Calculated properties

r2SCAN predicts that Ca₃Pb (space group #221) (+1.6% strain applied along the [001] axis) (remark: doubtful: differences from other cells or methods may come from unequal k-meshes, smearings or other settings) has a DOS near EF (about ±0.2 eV) of 0.146 states/eV per atom, a strain energy per atom of 3.182 meV atom⁻¹ and a uniaxial normal stress (compression negative) of 0.874 GPa.
WC gives CoCu (space group #187) (biaxially strained by -2.4% in the (11-20) plane) a DOS near EF (about ±0.2 eV) of 0.938 states/eV per atom, a ⟨vF⟩ of 3.357 10⁵ m/s, a degree of spin polarisation around EF of -64.41 % and a largest local spin magnetic moment μ_spin of 1.595 Bohr magnetons.
r2SCAN predicts that Li₂NbSe₂ (space group #115) (lattice fixed to that of Li₂CrSe₂) has a DOS near EF (about ±0.2 eV) of 0.965 states/eV per atom.
TPSS gives cobalt monogermanide (CoGe) (space group #62) a DOS near EF (about ±0.2 eV) of 0.715 states/eV per atom.
PBE gives Ag4OI2 (space group I4/mmm) (remark: doubtful) a DOS near EF (about ±0.2 eV) of 0.039 states/eV per atom.
PBEsol gives Pt₂HfSi (space group #11) a DOS near EF (about ±0.2 eV) of 0.424 states/eV per atom.
WC predicts that Ta₂CrN₃ (space group #71) has a DOS near EF (about ±0.2 eV) of 0.552 states/eV per atom, a degree of spin polarisation around EF of 40.55 % and a largest local spin magnetic moment μ_spin of 2.272 Bohr magnetons.
r2SCAN predicts that L12 YTl₃ (remark: doubtful) has a DOS near EF (about ±0.2 eV) of 0.469 states/eV per atom.